First-principles data

- ferric oxychloride (P2/c, no. 13): rev-vdW-DF2 shortest Cl–neighbor distance in the first coordination shell 2.347 Å, maximum first-shell Cl–neighbour separation r_max 2.347 Å
- La3Ga2Al2Cl (Cm, no. 8): PBEsol shortest Cl–neighbor distance in the first coordination shell 2.827 Å, maximum first-shell Cl–neighbour separation r_max 3.077 Å